low-density a-InGaZnO4 model with ρ = 5.24 g·cm⁻³, Zn atom (bonded to 4 O; 3.54 Å from the defect) at an O vacancy (charge 0; the missing O was bonded to 2 Ga and 1 Zn; nearest metals Ga at 1.6 Å, Ga at 1.7 Å, Zn at 2.6 Å, Ga at 3.3 Å and Zn at 3.5 Å) by r2SCAN meta-GGA (remark: not checked against measurements; a learned potential made the glass; with the core hole its sign may differ) -> initial-state Zn 1s binding-energy shift (relative to its element's mean in the defect-free film) 0.22 eV, initial-state Zn 1s binding-energy shift (relative to the same atom without the defect) 0.02 eV